Simulation summary

formula & space group & system & method & remark & result \\
\hline
AlGaAs$_{2}$ & P1, triclinic & neutral $\mathrm{Kr_{i}}$ center, vs. pure elements, 24 atoms/cell & r²SCAN & doubtful: it includes the strain energy of another functional's geometry & formation energy 6.12 eV \\
LaPdPb & P-62m & (10-10) surface, 6.7 Å film & r²SCAN & - & calculated band gap 0.00 eV \\
PtSr$_{2}$Ba$_{3}$ & Immm, orthorhombic & (100) surface, 8.8 Å thick & HSE06 & - & work function 2.42 eV \\
ZrIr2Cu & P4/mmm & - & r2SCAN+SOC & doubtful: it includes the strain energy of another functional's geometry & formation energy -0.58 eV/atom \\